| formula | space group | functional | remark | magnetic moment per atom [μ_B/atom] |
|---|---|---|---|---|
| Al4Ge3 | I-4m2 | r²SCAN | - | 0.0 |
| In2 Se5 Tl4 | P2$_{1}$/c | HSE06+D3 | - | 0.0 |
| chalcopyrite CGSe | - | r²SCAN | - | 0.0 |
| Ag1 F7 Sr2 | C2/c | r²SCAN | - | 0.0 |
| Au1 Cs4 In1 Sn3 | Cc | r²SCAN | - | 0.0 |
| Al1 P4 Ti3 | Pm | r²SCAN+rVV10 | - | 0.0 |
| Mn23 Ni7 O40 | P-1 | r²SCAN+U | - | 1.2 |
| Cr2 V1 W1 | Cmme | r²SCAN | - | 0.0 |
| Be1 Cs1 S3 V1 | R3m | r²SCAN | the magnetic order is undecided | 0.3 |
| N1 Ti1 Y1 | Cmm2 | r²SCAN | - | 0.0 |
| Al1 Ca1 O4 Sb1 | P2$_{1}$/c | r²SCAN | - | 0.0 |
| Cu2Al2O5 | P2/c | r²SCAN | - | 0.0 |
| Cr3 N1 Zn1 | P-4m2 | r²SCAN | - | 0.0 |
| Bi1 Co2 Ir1 | Pmmn | r²SCAN+rVV10 | - | 1.0 |
| Ge3 N4 Y2 | P2$_{1}$/c | r²SCAN | - | 0.0 |
| La2GdO4 | P63/mmc | r²SCAN | - | 0.0 |
| Mg2HfV | P4/nmm | r²SCAN | - | 0.0 |
| Bi1 In2 O6 Y1 | Ibca | r²SCAN+rVV10 | - | 0.0 |
| Fe12 O20 Th1 | F23 | r²SCAN+U | - | 0.0 |
| Zr2TiN4 | Fd-3m | r²SCAN | - | 0.0 |
| Co3 N4 Ti2 Y1 | P2$_{1}$/m | r²SCAN | the magnetic order is undecided | 0.4 |
| PdS$_{2}$O$_{7}$ (palladium(II) disulfate) | P2$_{1}$/c | vdW-DF-cx | - | 0.0 |
| alpha-AgCuPO$_{4}$ | - | r²SCAN+rVV10 | - | 0.0 |
| Cs4 Fe3 Mn1 O8 | C2 | HSE | - | 0.0 |